DFT results

| Compound | System | Method | Remark | Net Mo growth per cycle (300 °C) [atoms/nm²] | Net Mo growth per cycle (400 °C) [atoms/nm²] |
|---|---|---|---|---|---|
| thermal ALD of Mo on Mo(110) from MoOCl3, then H2 | doses: 10 Pa for 2 s then 100 Pa for 10 s, with 5 s purges | a mean-field microkinetic model on rev-vdW-DF2 (worse than guessing on published processes) | this model missed its lab check; saturation is unsure, as dense layers rebuild the surface; by-products leave only because the model's crowding weakens their binding; unlimited, CVD-like growth from an endless supply of gas | 0.18 | 0.58 |